Calculated properties

With DD-r2SCAN, we obtain for the vacancy-gallium pair (Va_Zn–Ga_Zn) in zincite (zinc oxide) (minimum-energy configuration at every charge state) (remark: not checked against measurements) a lowest eigenvalue of the elastic dipole tensor in charge state 0 (positive for lattice expansion) of 0.7 eV, an intermediate eigenvalue of the elastic dipole tensor in charge state 0 (positive for lattice expansion) of 1.3 eV and a highest principal component of the elastic dipole tensor, P_max (charge state 0, positive for expansion of the host) of 1.9 eV.
With HSE06, we obtain for the phosphorus-magnesium pair (P_Si–Mg_Si) in 4H-silicon carbide (4H polytype, charge +1, spin 1, on the quasi-cubic site of Si and the quasi-cubic site of Si, about C1 symmetry, nucleus: C with 4 Si at 1.88 to 1.90 Å, 2.88 Å from the atom with the most spin) an isotropic ¹³C hyperfine coupling constant of 6.12 MHz, an axial component b of the carbon-13 hyperfine tensor (A∥ = a + 2b) of 4.15 MHz, a Voronoi spin population of the atom of 0.073 electrons, a s contribution to the site's PAW-sphere spin magnetisation of 0.003 electrons and a N_p↑ − N_p↓ in the atom's PAW sphere of 0.045 electrons.
Calculations on the band of the antisymmetric Mo-F stretch of F bonded to Mo (the higher in wavenumber of 2 such; one mode per cell) at the reacting site after the step MoF6 → MoF5* + F* on bare Ir(111) (1.0 nm² cell) with r2SCAN+rVV10 (remark: the product may have lower forms) yield an average bond length for the stretching mode of 1.839 angstrom and an interatomic force constant along the bond axis, from the Cartesian Hessian of 24.9 eV/Å².
Calculations on the reaction CH3* + H* → CH4(g) (recombinative desorption) at the two atoms of one dimer (Ge-CH3 and Sn-H) on 2×1-reconstructed Ge(001), otherwise H-terminated (cell cross-section 2.56 nm² parallel to the surface) with r2SCAN+rVV10 (remark: not checked against measurements; the surface rearranged as it relaxed) yield a reaction energy ΔE_r to the isolated products of 0.67 eV, an energy change of reaction up to the adsorbed products of 0.49 eV and a ΔE_des of the gaseous product of 0.18 eV.
Calculations on the reaction As-Se + HF → As-F + H-Se of one molecule with one As-Se bond in glassy As2Se3 (transition state for one 2.49 Å As–Se bond chosen for a low TS energy, attacked As bonded to 3 Se, leaving Se bonded to 2 As with a bond angle of 90°) with r2SCAN+rVV10 (remark: a learned potential made the glass) yield a q_Bader(attacked As) of 0.85 e, a Bader charge of the leaving selenium of -0.36 e, a partial charge (Bader) on the molecule's F of -0.72 e and a partial charge (Bader) on the transferred H of 0.31 e.
With rev-vdW-DF2//r2SCAN+rVV10, we obtain for the ligand transfer O* + Hacac → O-H* + acac*, which hands acac to a top W atom (originally bonded to 5 O) on adsorbate-free m-WO3(001) (simulation cell with a 1.08 nm² cross-section parallel to the surface) (remark: not checked against measurements; a higher saddle may lie on the way; a lower path may exist; its electronic state is in doubt; the saddle covers only part of the step; the saddle may be that of another motion) an E(TS) − E(adsorbed state) of 3.64 eV, an E_TS relative to the separated reactants of 2.51 eV and a largest cumulative energy rise between any state and a later one on the reaction pathway of 3.64 eV.
With G0W0@r2SCAN + r2SCAN relaxation energies, we obtain for an interstitial platinum atom (Pt_i) in calcium fluoride (No. 225) (remark: a lower state may be missing; the guest may have taken a host atom's site; spin-orbit coupling matters here, and is left out; less sure for a partly filled d or f shell; an unsure finite-size correction; the carriers may be the host's own; a charge may not be stable; the host's gap may be too narrow; not converged with the cell's size; not checked against measurements) a (4+/3+) thermodynamic transition level above the valence band edge of 2.79 eV.
With r2SCAN+rVV10, we obtain for rocksalt-structured ZnO with 8.33% of its cation sites taken by Li and 8.33% by Y (0 GPa, Zn40Li4Y4O48 quasirandom supercell, single configuration) (remark: this method missed its lab check) an energy relative to the wurtzite-type (B4) structure of 58.1 meV per formula unit.
With RPBE//rev-vdW-DF2, we obtain for Co(CO)3(NO)_ad → Co(CO)2(NO)_ad + CO_ad on H-precovered CoSi2(111) (Si-term., 8.1 H_ad/nm²) (1.12 nm² of surface per periodic cell) (remark: counts from the reactant's rearranged layer; the top may be too high, as its layer is in a higher form than the reactant's; the clean surface's value is doubtful) an E_TS(covered) − E_TS(clean), both relative to the gas phase of 0.27 eV.
With HSE06 (relaxed in HSE06), we obtain for hydrogen interstitial (H_i) in amorphous In-Sn oxide with In:Sn = 5:1 (number of atoms: 155, sample index: 3, Fermi level: CBM, reference: ½H2) (remark: a learned potential made the glass; not checked against measurements) a min. E_f over sites (charge state +1) of -1.69 eV and a defect formation energy at the lowest-energy site (q = -1, only the hydride counted for q = -1) of 0.99 eV.
With HSE06 on r2SCAN geometries, we obtain for an O atom (bonded to 1 In and 3 Zn; 2.78 Å from the defect) at an O vacancy holding two H (charge +2; as one H on metal and a hydroxyl; the missing O was bonded to 2 In and 2 Zn; nearest metals In at 2.1 Å, Zn at 2.1 Å, Zn at 2.4 Å, In at 2.8 Å and Zn at 3.0 Å) in amorphous In-Zn mixed oxide with a molar In-to-Zn ratio of 1:2 (remark: such values missed their lab check; a learned potential made the glass) a C_Q (e²qQ/h) of ¹⁷O of -1.28 MHz.
Calculations on CF4 on unpassivated, bare Pd(111) (associative (non-dissociative) adsorption at 0.95 nm⁻²) with r2SCAN+rVV10 (remark: this method missed its lab check) yield an E_ads (negative for stable adsorption) of -0.28 eV.
Calculations on an O atom (bonded to 4 In; 2.72 Å from the defect) at an O vacancy holding two H (charge 0; as two H on metals; the missing O was bonded to 3 In; nearest metals In at 1.8 Å, In at 2.3 Å, In at 2.4 Å, In at 3.1 Å and In at 3.3 Å) in amorphous In-Zn oxide (In:Zn = 5:1) with r2SCAN (remark: not checked against measurements; a learned potential made the glass; with the core hole its sign may differ) yield an initial-state chemical shift of the O 1s binding energy from its mean in the defect-free film of 0.29 eV and a ΔE_B(O 1s, initial state) with respect to the same site in the defect-free cell of 0.26 eV.
With r2SCAN ΔSCF on HSE06 geometries, we obtain for a Hf atom (bonded to 8 O at 2.08 to 2.46 Å; 2.1 Å into the amorphous HfO2 from the SiO2/HfO2 interface nearest the channel's upper face) in a stack of HfO2/SiO2 gate stack on Si(001) (remark: atoms' shifts narrowly missed their lab check; one small model of the interface; a final state kept from drawing electrons into an empty level; the frozen core made Hf's shifts 21% too large in test molecules) a Hf 4f binding energy shift relative to the average inside the amorphous HfO2 of 0.36 eV.
With PBEsol ΔSCF on r2SCAN+rVV10 geometries, we obtain for a Si atom (in C2H6ClSi; bonded to 2 C and Cl, and to O of the surface) of reacted SiMe2Cl2 (split into C2H6ClSi (on O and Zr) and Cl (on Zr)) on bare monoclinic ZrO2(-111) (coverage 0.75 per nm²) (remark: its lab check passed, but had no case like this; other products may be lower) a Si 2p3/2 core ionization energy (relative to the vacuum level of the surface with no adsorbate, calibrated using one experimental peak) of 106.89 eV.
With PBEsol (partly with r2SCAN force constants) + T-matrix and Boltzmann transport, we obtain for an interstitial nickel atom (Ni_i) in c-indium oxide ([defect] = 1×10²⁰ cm⁻³, q = +4, ignoring scattering from mobile carriers) (remark: the same calculation in r2SCAN missed its lab check on dopants that give free carriers; the defect's scattering is probably a little low) a relative lowering of the 300 K lattice thermal conductivity of 43 % and a thermal resistivity increment ΔW (300 K) of 58 m K/kW.
Calculations on a C atom (in C4H12NSi; bonded to 3 H and C; one of 2 alike) of reacted SiH2(NEt2)2 (split into C4H12NSi (on Si) and C4H10N (on Si)) on bare Si(100), with buckled dimers (p(2×2)) (coverage 0.42 per nm²) with r2SCAN on r2SCAN+rVV10 geometries (remark: other products may be lower) yield a ground-state partial charge on C from Bader analysis of 0.05 e, a net Bader charge of the core-ionized carbon atom, core-hole charge included of -1.13 e, a Bader electrons gained by the adsorbate upon core-hole creation (overestimates the charge transfer) of 0.23 and a range (max − min) of C 1s shifts over like atoms in the initial-state approximation of 0.20 eV.
With r2SCAN, we obtain for vacancy-assisted silver migration in niobium disilicide (No. 180) (substituting for Si, as a complex with a vacant Si site) (remark: not checked against measurements; activation energies built on it missed their lab check) a diffusion barrier along [001] of 1.01 eV, an upper limit on the migration energy for diffusion in all three dimensions of 1.24 eV and a maximum saddle-point energy of the dopant-moving jumps, with the lowest dopant–vacancy pair as zero of 0.51 eV.
Calculations on (Li, Ta)-codoped w-GaN with Li on 8.33% and Ta on 8.33% of cation sites (zero stress, single Ga40Li4Ta4N48 SQS, lowest-energy unconstrained switching path found, 48 f.u. reversed) with r2SCAN (remark: not checked against measurements) yield an activation barrier for ferroelectric switching of 78.4 meV per formula unit.
Calculations on a 5-atom W cluster on α-cristobalite SiO2(101) with 2.4 OSiMe3 and 2.4 OH per nm² (lowest heaped or upright form) with r2SCAN+rVV10 (remark: may include a change of the surface itself; an atom lies within the surface; a lower structure may have been missed) yield a shortest intracluster W–W distance of 2.31 angstrom, a shortest interatomic distance to H in the surface of 2.12 angstrom, a q_B(cluster) of 0.36 e, a cluster net spin magnetic moment from Hirshfeld analysis of 1.6 μB and an adhesion energy from a single-point free-cluster reference at the supported geometry (positive if bound) of 2.57 eV.
Calculations on an interstitial sulfur atom (S_i) in aluminum (No. 225) (H2S/H2 atmosphere at 1 bar per gas, in the absence of compound formation) with r2SCAN (remark: not checked against measurements) yield a common logarithm of the equilibrium S-to-host atom ratio in solid solution at 100 °C of -33.3, a common logarithm of the equilibrium S-to-host atom ratio in solid solution at 400 °C of -19.5 and a common logarithm of the equilibrium S-to-host atom ratio in solid solution at 800 °C of -13.0.
Calculations on an O atom (bonded to 1 In and 2 Ga; 2.90 Å from the defect) at an O vacancy with one H 3.4 Å away (charge -1; as H on metal; the missing O was bonded to 3 In and 1 Ga; the metals nearest to the vacant site are In at 1.5 Å, In at 2.0 Å, Ga at 2.2 Å, In at 3.3 Å and Ga at 3.6 Å) in amorphous In-Ga oxide (In:Ga = 1:1) with r2SCAN (remark: not checked against measurements; a learned potential made the glass; metals trap two of the electrons, and in HSE06 such forms are almost never as stable as charge +1; without the cell's charged background, about 0.2 eV higher per unit of positive charge; with the core hole its sign may differ) yield an initial-state chemical shift of the O 1s binding energy from its mean in the defect-free film of 0.29 eV and a ΔE_B(O 1s, initial state) with respect to the same site in the defect-free cell of 0.00 eV.
With r2SCAN, we obtain for an O atom (bonded to 3 In and 1 Zn; 2.90 Å from the defect) at an O vacancy (charge 0; the missing O was bonded to 3 In; nearest metals In at 1.9 Å, In at 2.0 Å, In at 2.5 Å, Zn at 3.0 Å and Zn at 3.1 Å) in amorphous In-Zn mixed oxide with a molar In-to-Zn ratio of 2:1 (remark: such values missed their lab check; a learned potential made the glass) a C_Q (e²qQ/h) of ¹⁷O of 1.40 MHz and a quadrupolar asymmetry parameter η_Q of 0.32.
Calculations on gallium at the aluminum position (Ga_Al) in OsAl (No. 221) (chemical potentials bounded by the elemental phases or spontaneous vacancy formation, competing compounds not considered) with r2SCAN (remark: not checked against measurements) yield a solution energy of Ga under Os-rich conditions, relative to bulk Ga of 0.10 eV and a solution energy of Ga under Al-rich conditions, relative to bulk Ga of 0.99 eV.
Calculations on non-polar orthorhombic (Pbcn) ZrO2 with S on 3.12% of the anion sites (σ = 0, Zr32O62S2 supercell) with HSE06 on r2SCAN+rVV10 geometries (remark: not checked against measurements) yield an energy difference from the polar Pca2_1 phase, E − E(Pca2_1) of 20.3 meV per formula unit.
Calculations on the reaction Hf* + 4 F* + 2 Ga(NMe2)3(g) → HfF2(NMe2)2(g) + 2 GaF(NMe2)2(g) at the added Hf atom (originally bonded to 6 F) on HfF4(100) with a single HfF4 unit added (simulation cell with a 1.52 nm² cross-section parallel to the surface) with r2SCAN+rVV10 (remark: this method missed its lab check on which materials etch) yield an overall reaction energy, normalised to the number of atoms removed of 2.90 eV.
With r2SCAN+rVV10, we obtain for the band of the C-H stretch of CH3 bonded to three Mo (the lower in wavenumber of 2 such; one mode per cell) at the reacting site after the step Pt(MeCp)Me3 → Pt(MeCp)Me2* + Me* on clean (110) surface of molybdenum (cell covering 1.1 square nanometres) (remark: not checked against measurements; other bonds also changed, which the equation doesn't show; the product may have lower forms) an IR intensity per cell with the field normal to the surface of 0.2 km/mol.
With r2SCAN+rVV10, we obtain for a short-circuited capacitor of tetragonal P4mm KNbO3(001) with Rh-terminated RhAl(001) electrodes (16 cation planes thick, ending in NbO2 below and KO above, CsCl-type RhAl strained to fit the film, abrupt single-domain model, polarized toward the top interface, reached by spontaneous reversal from the opposite polarity) (remark: not checked against measurements; the electrode is strained by up to 5.6%; carriers spilled into the film in r2SCAN+rVV10, so barriers and fields reflect a pinned band edge, not the interface) an out-of-plane zero-field polarization of the structure at the film center of 35.4 μC cm⁻².
With HSE06, we obtain for an interstitial chlorine atom (Cl_i) in cristobalite-like germanium diselenide (No. 122) (remark: this charge state isn't settled) a distance between Cl and its nearest neighbor Ge in the -3 charge state of 2.33 angstrom.
With LDA on r2SCAN+rVV10 geometries, we obtain for the 6-cation-layer unsupported (101) slab of anatase TiO2 (space group I41/amd) (2×1 cell, bare, 2 Ga_Ti + 1 V_O per 39 Å² cell, dopants in the second cation layer) (remark: not checked against measurements) a solution energy (taking up β-Ga2O3 and giving off rutile TiO2) of 0.926 eV per Ga and a doping-induced shift of the dopant-side vacuum level relative to the far-side vacuum level of -0.08 eV.
With RPBE at r2SCAN's lattice, we obtain for Mg on Ga's site in wurtzite GaN (P63mc) (charge -1, C3v symmetry, local vibrational mode: the 2nd highest of 2, in a phonon gap) (remark: its lab check passed, but had no case like this) a harmonic vibrational wavenumber of 360 cm⁻¹.
Calculations on chromium at the zinc position (Cr_Zn) in ordered ZnSe0.25S0.75 (No. 215) (ordered alloy) with r2SCAN yield a N_unpaired (q = +2) of 2, a N_unpaired (q = +1) of 3, a N_unpaired (q = 0) of 4, a N_unpaired (q = -1) of 5, a m_loc(Cr), q = +2, PAW-sphere projection of 2.15 μB and a m_loc(Cr), q = +1, PAW-sphere projection of 2.77 μB.